First-principles data

Compound, Space group, System, Method, Remark, Result, experiment
Cs4SnPbSb4, "I222, no. 23", -, hybrid DFT (HSE06), -, V/N 49 Å³/atom, -
CaB2SiO6, "R-3, no. 148", -, hybrid DFT (HSE06), -, calculated electronic band gap 7.8 eV, -
Sc3Bi2Se, Immm, -, r2SCAN-L, -, average DOS within approximately ±0.2 eV of the Fermi level 0.449 states/eV per atom, -
w-boron nitride, "P63mc, no. 186", -0.5% biaxial strain in the (11-20) plane, DFT (PBEsol), -, calculated electronic band gap 4.9 eV, "unstrained BN (phase not stated): band gap = 6.4 eV (300 K, indirect)"
Mg4Co, "I4/m, no. 87", -, EAM (force field), -, second-order elastic constant C44 34.26 GPa; Poisson's ratio νH in the Hill approximation 0.377; longitudinal wave velocity of the polycrystalline aggregate 5.113 km s⁻¹; polycrystalline transverse sound velocity 2.274 km s⁻¹; elastic Debye temperature θD 279.9 K, -
MgYNO, "Pmc21, no. 26", -, SevenNet-0 (machine-learned potential), -, V/N 15 Å³/atom, -
KMgBiBr6, "P312, no. 149", -, DFT (PBEsol), without LO-TO splitting, highest-frequency Γ mode without LO–TO splitting 240 cm^-1, -
Al2TaNbSe8, "Immm, no. 71", -, r2SCAN-L, -, average DOS within approximately ±0.4 eV of the Fermi level 0.235 states/eV per atom, -
Sc2AgGa3, "Pmm2, no. 25", -, DFT (r2SCAN), doubtful: two programs disagree under PBEsol, shortest Ga–neighbor distance in the first coordination shell 2.511 angstrom, -
cesium pentafluoroaluminate (Cs2AlF5), "P4/mmm, no. 123", -, DFT (LDA), -, min. optical phonon freq. at Γ (imag. as negative) 67.23 cm^-1, -
Ti3InO, "Cmmm, no. 65", -, DFT (r2SCAN), -, V/N 15 Å³/atom, -
lutetium niobate (LuNbO4), "Cmc21, no. 36", -, hybrid DFT (HSE06), without LO-TO splitting, highest-frequency Γ mode without LO–TO splitting 923 cm^-1, -
VTa4, "R-3m, no. 166", -, BLYP, -, calculated electronic band gap 0.0 eV, -
KRb2CuO2, "I4/mmm, no. 139", -, DFT (PBEsol), -, min. optical phonon freq. at Γ (imag. as negative) 58.95 cm^-1, -
GaGeSb, "R-3m, no. 166", -, MACE-MPA-0 (machine-learned potential), without LO-TO splitting, highest-frequency Γ mode without LO–TO splitting 238 cm^-1, -
Pt3Cd, "P4/mmm, no. 123", -, BEEF-vdW, -, calculated electronic band gap 0.0 eV, -
Bi2Te5, "Fdd2, no. 43", -, PBE0-1/3, -, calculated minimum direct band gap 1.900 eV, -
Hf2MnRh, "P4/mmm, no. 123", +1.6% uniaxial strain along [110], SevenNet-l3i5 (machine-learned potential), -, min. optical phonon freq. at Γ (imag. as negative) 24.83 cm^-1, -
Ba3ZnO4, "R-3c, no. 167", -, EV93, -, ε∞ (isotropic average) 4.100; long-wavelength index of refraction (isotropic average) 2.025; Δn (ne − no) -0.047, -
AlSiP, "P3m1, no. 156", -3% uniaxial strain along [0001], DD-PBE0, -, calculated electronic band gap 1.3 eV, -
Sc2AgGa, "P4/mmm, no. 123", -, DFT (PBEsol), doubtful, mean Fermi velocity ⟨vF⟩ 2.773 10⁵ m/s, -
LaBiO2I2, "P4mm, no. 99", -, r2SCAN+rVV10, -, V/N 25 Å³/atom, -
Ba3Se2Te, "P-3m1, no. 164", -, DFT (LDA), -, calculated electronic band gap 1.4 eV, -
NbFeNiIn, "Imm2, no. 44", -, hybrid DFT (HSE06), -, average DOS within approximately ±0.4 eV of the Fermi level 0.411 states/eV per atom; spin polarisation of the electronic states near the Fermi level -36.39 %; largest on-site spin moment 2.837 μ_B, -
NaFeS3, "R-3, no. 148", -1% biaxial strain in the (0001) plane, DFT (PBEsol), -, strain energy per atom 1.568 meV atom⁻¹; direction-averaged in-plane stress σip (positive for tension) -1.356 GPa, -
CaInAlF6, "P312, no. 149", -, DFT (LDA), -, V/N 16 Å³/atom, -
KTlI2, "R3m, no. 160", "+4.5% uniaxial strain along [11-20], other dimensions held", DFT (PBEsol), -, calculated electronic band gap 2.6 eV, -
BaPd2Sn2, "C2/m, no. 12", -, optB88-vdW, doubtful: it includes the strain energy of another functional's geometry, heat of formation -0.6 eV/atom, -
MgTl2SiSe4, "I-42m, no. 121", +2% biaxial strain in the (001) plane, hybrid DFT (HSE06), -, (001) out-of-plane strain -0.624 %, -
Ti3Ag2Ga, "P4/mmm, no. 123", -, DFT (LDA), -, heat of formation -0.2 eV/atom, -
HfNbSi2As2, P4mm, -, PET-OMat-S (machine-learned potential), without LO-TO splitting, highest-frequency Γ mode without LO–TO splitting 341 cm^-1, -
MnNi7, "Fm-3m, no. 225", -2.25% biaxial strain in the (001) plane, DFT (r2SCAN), -, magnetization M 1.0 μ_B/atom, -